With SevenNet-l3i5 (machine-learned potential), we obtain for La2YTl3Se6 (space group C2/m) a shear modulus (VRH average) of 16.81 GPa, a Hill Young's modulus EH of 43.64 GPa, a maximum zone-centre vibrational frequency of the computational cell of 145.2 cm^-1, a ΔH_mix relative to LaTlSe2 (R-3m) and YTlSe2 (R-3m) of 3.801 meV atom⁻¹, a ν_VRH of 0.298 and a vL (polycrystal) of 3.038 km/s.
With DFT (PBEsol), we obtain for Ti4Ga2CN (space group P-3m1) a shear modulus (VRH average) of 116.1 GPa, a Hill Young's modulus EH of 280.0 GPa, an elastic stiffness coefficient c11 of 309.7 GPa, an elastic stiffness coefficient c12 of 68.39 GPa, an elastic stiffness coefficient c13 of 96.11 GPa and an elastic stiffness coefficient c33 of 285.4 GPa.
With MACE-MPA-0 (machine-learned potential), we obtain for Zr5CN4 (space group P-6m2) a shear modulus (VRH average) of 82.51 GPa, a Hill Young's modulus EH of 221.6 GPa, an elastic stiffness coefficient c11 of 421.4 GPa, an elastic stiffness coefficient c12 of 160.5 GPa, an elastic stiffness coefficient c13 of 104.3 GPa and an elastic stiffness coefficient c33 of 539.9 GPa.
With Stillinger-Weber (force field), we obtain for Zn2Cd2SeTe3 (space group C2) a shear modulus (VRH average) of 23.25 GPa, a Hill Young's modulus EH of 60.86 GPa, a ν_VRH of 0.309, a vL (polycrystal) of 3.820 km/s, a transverse acoustic velocity vT in polycrystalline form of 2.009 km/s and a Debye characteristic temperature from elastic data of 216.6 K.
With PET-OMAD-S (machine-learned potential), we obtain for PbSiS2Se2 (space group C2) a shear modulus (VRH average) of 7.66 GPa, a Hill Young's modulus EH of 19.00 GPa, a ν_VRH of 0.241, a vL (polycrystal) of 2.203 km/s, a transverse acoustic velocity vT in polycrystalline form of 1.287 km/s and a Debye characteristic temperature from elastic data of 141.0 K.
With SevenNet-0+D3(BJ) (machine-learned potential), we obtain for Hf2SnGeO8 (space group C222) a shear modulus (VRH average) of 47.57 GPa, a Hill Young's modulus EH of 130.3 GPa, a maximum zone-centre vibrational frequency of the computational cell of 838.0 cm^-1, a ΔH_mix relative to HfSnO4 (I-4m2) and HfGeO4 (I-4m2) of 4.166 meV atom⁻¹, a ν_VRH of 0.370 and a vL (polycrystal) of 5.711 km/s.
Calculations on Ba3P2S8 (space group R-3m) with DFT (PBEsol) yield a shear modulus (VRH average) of 20.07 GPa, a Hill Young's modulus EH of 51.99 GPa, an elastic stiffness coefficient c11 of 80.82 GPa, an elastic stiffness coefficient c12 of 35.17 GPa and an elastic stiffness coefficient c13 of 18.47 GPa.
Calculations on MgPb4S5 (space group R-3m) with MACE-MPA-0 (machine-learned potential) yield a shear modulus (VRH average) of 23.91 GPa, a Hill Young's modulus EH of 62.39 GPa, an elastic stiffness coefficient c11 of 76.79 GPa, an elastic stiffness coefficient c12 of 36.77 GPa, an elastic stiffness coefficient c13 of 42.31 GPa and an elastic stiffness coefficient c33 of 83.49 GPa.